Calculated properties

* N$_{2}$H$_{4}$ decomposition (N$_{2}$H$_{4}$* → 2 NH$_{2}$*) on Mo(110) predosed with 2.3 EtCp per nm², 1.75 nm² cell: harmonic transition-state theory on r2SCAN+rVV10//rev-vdW-DF2 (remark: the same calculation in rev-vdW-DF2 missed its lab check on clean surfaces' barriers; any barrier to entering the layer is left out) base-10 logarithm of the reaction probability per incident gas molecule at 300 °C, if not blocked by the layer 0.0